First-principles data

When HfGe3O8 (P-1) (P-1 ordered phase, 41% dissimilar pairs) is calculated with optB86b-vdW (remark: doubtful: it includes the strain energy of another functional's geometry), the energy relative to the ordered P2 structure is -0.689 meV/atom.
We ran B3LYP on GaAlIn2P2As2 (Ima2) (remark: doubtful: it includes the strain energy of another functional's geometry) and found that its energy relative to the ordered P2 structure is 5.804 meV/atom.